Calculated properties

formula; space group; case; method; result
SrPd2Sn; Pnma; -; r2SCAN; "PDOS(E_F) of strontium 4d orbitals per eV per atom of Sr 0.34; PDOS(E_F) of palladium 4d orbitals per eV per atom of Pd 0.23; PDOS(E_F) of tin 5s orbitals per eV per atom of Sn 0.038; PDOS(E_F) of tin 5p orbitals per eV per atom of Sn 0.68"
La4IrPd; P21/m; 193Ir Mössbauer effect; r2SCAN; iridium isomer shift referenced to metallic iridium 2.90 mm/s